DFT results

We ran ωB97M-V/SMD//B3LYP-D4 on the transition state in the aqueous cleavage of the Zr-O bond of ZrF3-OZr(OH)3 (a cluster model of ZrO2) by OH⁻ (3 further explicit waters, etchant at 1 mol/L, hydrolysis; at this point: Zr-O breaks) and found that its bond order (Wiberg) of the Zr–O linkage to the departing fragment is 0.04, its q_IAO(central Zr) is 1.85 e and its IAO atomic charge on the departing O atom is -0.88 e. When an O atom (neighbours Ga at 1.84 Å (which has 4 O), Ga at 1.88 Å (4 O), Ga at 1.90 Å (5 O); 2.46 Å from the defect) at interstitial H (charge -1; as H on metal; nearest metals Ga at 1.6 Å, Ga at 2.1 Å, Ga at 3.0 Å, Ga at 3.1 Å and Zn at 3.3 Å) in a-GaZnO (Ga:Zn = 5:1) is calculated with LAK ΔSCF on r2SCAN geometries (remark: not checked against measurements; a learned potential made the glass; usually not the lowest form at this charge; includes a lasting rearrangement of the glass; without the cell's charged background, about 0.2 eV higher per unit of positive charge), the O 1s core-level binding energy shift relative to the O average in the defect-free film is -0.22 eV. When Ru on Al's site in wurtzite AlN [P63mc] (net spin 0 μB at charge +1 and 1 μB at charge 0) is calculated with r²SCAN, the generalised configuration coordinate offset ΔQ between the +1 and 0 charge states is 1.21 amu^½ Å and the largest shift in atomic position between the relaxed +1 and 0 charge states is 0.15 Å. We ran r2SCAN-D4//ωB97X-D3(BJ) on the gas-phase dissociation P(tBu)Cl2 → PCl2 + tBu (remark: not checked against measurements) and found that its D_0 is 2.39 eV. We ran r2SCAN+SOC + Boltzmann transport on L10 CdPd (remark: the same calculation in r2SCAN missed its lab check) and found that its phonon-limited electrical resistivity along a at 373 K is 5.61 μΩ cm, its phonon-limited electrical resistivity along c at 373 K is 2.87 μΩ cm and its ρph,avg at 373 K (average over directions) is 4.26 μΩ cm. We ran PBEsol (partly with r2SCAN force constants) + T-matrix and Boltzmann transport on a substitutional carbon impurity at the boron site (CB) in zinc-blende AsB (defect charge +1, carrier-phonon scattering not included) (remark: the same calculation in r2SCAN missed its lab check on dopants that give free carriers) and found that its defect density threshold for 10% suppression of κph at T = 300 K is 1.1e+19 cm⁻³ and its defect density threshold for 50% suppression of κph at T = 300 K is 1.2e+20 cm⁻³. We ran rev-vdW-DF2 on r2SCAN+rVV10 geometries on one HCl molecule in non-crystalline SiO₂ (lowest-energy interstitial site of one cell, centre 3.11 Å from the nearest pristine host atom, shortest contact with the host H···O 1.85 Å) (remark: not checked against measurements; a learned potential made the glass) and found that its binding energy of the dissolved species in the host (free gas as zero, negative if bound) is -0.34 eV. When a Zn atom (bonded to 3 O; to 4 O without the defect; 2.36 Å from the defect) at interstitial H (charge -1; as a hydroxyl; nearest metals Ga at 2.3 Å, Zn at 2.4 Å, Zn at 2.5 Å, Zn at 2.6 Å and Zn at 2.6 Å) in amorphous In-Ga-Zn oxide (In:Ga:Zn = 1:3:6) is calculated with HSE06 on r2SCAN geometries (remark: such values missed their lab check; a learned potential made the glass; metals trap two of the electrons, and in HSE06 such forms are almost never as stable as charge +1; includes a lasting rearrangement of the glass), the zinc-67 quadrupolar coupling C_Q is 10.2 MHz. When anatase-type TiO₂ with Te occupying 1 of the Ti sites in 16 formula units (stress-free, space group P-4m2, the ideal anatase cell's axes a ≤ b, single domain at 0 K and fixed strain) is calculated with PBEsol (remark: the same calculation in r2SCAN+rVV10 missed its lab check; functionals give different space groups; the gap is narrow, which makes responses unsure), the mean static relative permittivity is 66.8, the static dielectric constant along a is 83.5, the static εr along b is 83.5 and the static k value in the c direction is 33.5. When intact Al–O bond near the amorphous Al₂O₃/amorphous InGaZn₄O₇ interface (2.9 Å into the amorphous Al2O3 from interface 1, total charge 0, reaction: Al-O + H2 → Al-H + H-O) is calculated with HISS (remark: one path at one site in one model; the reactants have a lower arrangement; not checked against measurements), the energy of the reaction-path starting point relative to the neutral site and H₂ at infinite separation is 1.27 eV. When the Rh(acac)(CO)₂/purge/O₂/purge/H₂/purge sequence for thermal ALD of Rh on Rh(211) (doses: 10 Pa for 2 s then 100 Pa for 10 s then 100 Pa for 10 s, with 5 s purges, acac: acetylacetonate) is calculated with a mean-field microkinetic model on r2SCAN+rVV10//rev-vdW-DF2 (worse than guessing on published processes) (remark: this model missed its lab check; every site acts as a step edge in the model; the precursor already loosens a ligand as it lands; the model has no sink for the precursor's carbon, so any that stays limits growth; no sign that the precursor is stable; saturation is unsure, as dense layers rebuild the surface; the slab's lower magnetic state isn't used), the high-temperature end of the ALD window for a scan from 50 to 400 °C is 400 °C. When a shorted capacitor of tetragonal (P42/nmc) Hf0.5Zr0.5O2 (100) between Si-ended CoSi2(001) electrodes (8 cation planes thick, ordered alloy, clamped to the polar phase's lattice, pseudocubic indices, fourfold axis in the plane along the polar phase's long axis, fluorite-type CoSi2 strained to fit the film, abrupt single-domain model, planes counted from an interface, mean of both sides) is calculated with r2SCAN+rVV10 (remark: not checked against measurements; the electrode is strained by up to 5.1%; the film didn't stay uniform, so its phase and any polarization are only the starting ones), the Bader charge averaged over the cations in cation plane 1 is 2.45 e, the Bader charge averaged over the cations in cation plane 2 is 2.67 e, the Bader charge averaged over the cations in cation plane 3 is 2.67 e and the Bader charge averaged over the cations in cation plane 4 is 2.67 e.